We ran r2SCAN meta-GGA on BaAg2O2 (No. 141) and found that its calculated density is 6.90 g/cm3, its E_hull (compound itself excluded from the hull) is 17 meV/atom and its cohesive energy is 3.97 eV/atom.
We ran r2SCAN meta-GGA on ScTi9N9 (No. 2) and found that its calculated density is 5.20 g/cm3, its E_hull (compound itself excluded from the hull) is 18 meV/atom, its cohesive energy is 6.59 eV/atom and its DOS at EF is 0.40 per eV per atom.
We ran r2SCAN meta-GGA on TbScS3 (No. 62) and found that its calculated density is 4.67 g/cm3 and its E_hull (compound itself excluded from the hull) is 0 meV/atom.
When CoAl3O6 (R3) is calculated with r²SCAN+U, the calculated density is 4.60 g/cm3 and the E_hull (compound itself excluded from the hull) is 23 meV/atom.
We ran r2SCAN meta-GGA on NaBa3NbO6 (No. 167) and found that its calculated density is 5.68 g/cm3, its E_hull (compound itself excluded from the hull) is -51 meV/atom and its cohesive energy is 5.71 eV/atom.
We ran r²SCAN+U on spinel cadmium chromium selenide and found that its calculated density is 5.56 g/cm3 and its E_hull (compound itself excluded from the hull) is -29 meV/atom. Experimentally, it has a density of 5.702 g/cm³ (spinel, X-ray density).
When KLuZnTe3 (No. 63) is calculated with r²SCAN+rVV10, the calculated density is 5.81 g/cm3, the E_hull (compound itself excluded from the hull) is 12 meV/atom and the cohesive energy is 3.67 eV/atom.
When La2Pb3 (No. 2) is calculated with r2SCAN meta-GGA, the calculated density is 9.36 g/cm3, the E_hull (compound itself excluded from the hull) is 2 meV/atom, the cohesive energy is 3.98 eV/atom and the DOS at EF is 0.51 per eV per atom.
We ran r²SCAN+rVV10 on AgAlP2Se6 (No. 5) and found that its calculated density is 4.73 g/cm3, its E_hull (compound itself excluded from the hull) is -42 meV/atom and its cohesive energy is 3.40 eV/atom.
We ran r2SCAN meta-GGA on ScNiGa2 (No. 63) and found that its calculated density is 6.60 g/cm3, its E_hull (compound itself excluded from the hull) is -44 meV/atom, its cohesive energy is 4.28 eV/atom and its DOS at EF is 0.37 per eV per atom.
We ran r²SCAN+rVV10 on Rb2InGe4As7 (No. 8) and found that its calculated density is 4.73 g/cm3, its E_hull (compound itself excluded from the hull) is 38 meV/atom and its cohesive energy is 3.26 eV/atom.
We ran r²SCAN+rVV10 on CdI2-type manganese(II) iodide and found that its calculated density is 5.09 g/cm3, its E_hull (compound itself excluded from the hull) is -313 meV/atom and its cohesive energy is 2.91 eV/atom. In the lab, it shows a density of 4.984 g/cm³ (CdI2 type, X-ray lattice constants) and a cohesive energy of 2.64 eV per atom (heats of formation).
When Na4Ge2Si3O12 (No. 167) is calculated with r2SCAN meta-GGA, the calculated density is 3.69 g/cm3, the E_hull (compound itself excluded from the hull) is 24 meV/atom and the cohesive energy is 5.27 eV/atom.
We ran r²SCAN+rVV10 on stannite-type Cu2HgSnS4 and found that its calculated density is 5.67 g/cm3, its E_hull (compound itself excluded from the hull) is 10 meV/atom and its cohesive energy is 3.48 eV/atom. In experiments on it, the density is 5.56 g/cm³ (tetragonal).
We ran r²SCAN+rVV10 on NbSe2Br2 (No. 2) and found that its calculated density is 5.23 g/cm3, its E_hull (compound itself excluded from the hull) is -17 meV/atom and its cohesive energy is 3.93 eV/atom.
We ran r²SCAN+rVV10 on CaMg2As2 (No. 164) and found that its calculated density is 3.43 g/cm3, its E_hull (compound itself excluded from the hull) is -112 meV/atom and its cohesive energy is 3.53 eV/atom. In experiments on it, the density is 3.4 g/cm³ (Al2CaSi2 type, X-ray density).
When TaSe5 (No. 63) is calculated with r²SCAN+rVV10, the calculated density is 6.42 g/cm3, the E_hull (compound itself excluded from the hull) is 74 meV/atom, the cohesive energy is 4.08 eV/atom and the DOS at EF is 0.24 per eV per atom.
When ZrTiAs2 (No. 186) is calculated with r2SCAN meta-GGA, the calculated density is 6.35 g/cm3, the E_hull (compound itself excluded from the hull) is 9 meV/atom, the cohesive energy is 5.22 eV/atom and the DOS at EF is 0.41 per eV per atom.
When LuInO3 (P63cm) is calculated with r2SCAN meta-GGA, the calculated density is 8.29 g/cm3, the E_hull (compound itself excluded from the hull) is 33 meV/atom and the cohesive energy is 5.87 eV/atom. In the lab, it shows a density of 8.3 g/cm³.
When Y3ZnN (No. 221) is calculated with r2SCAN meta-GGA, the calculated density is 5.31 g/cm3, the E_hull (compound itself excluded from the hull) is 54 meV/atom, the cohesive energy is 4.65 eV/atom and the DOS at EF is 0.47 per eV per atom.
When YFe4Ge2 (P42/mnm) is calculated with r2SCAN meta-GGA, the calculated density is 7.14 g/cm3, the E_hull (compound itself excluded from the hull) is 69 meV/atom, the cohesive energy is 4.64 eV/atom and the DOS at EF is 0.50 per eV per atom.
We ran r2SCAN meta-GGA on Be2GeSiN4 (Pc) and found that its calculated density is 4.14 g/cm3, its E_hull (compound itself excluded from the hull) is 3 meV/atom and its cohesive energy is 5.49 eV/atom.
When GeAs4Se8 (F-43m) is calculated with r²SCAN+rVV10, the calculated density is 5.05 g/cm3, the E_hull (compound itself excluded from the hull) is 47 meV/atom and the cohesive energy is 3.04 eV/atom.
We ran r2SCAN meta-GGA on L21 Ni2HfGa and found that its calculated density is 11.15 g/cm3, its E_hull (compound itself excluded from the hull) is 55 meV/atom, its cohesive energy is 5.20 eV/atom and its DOS at EF is 0.68 per eV per atom.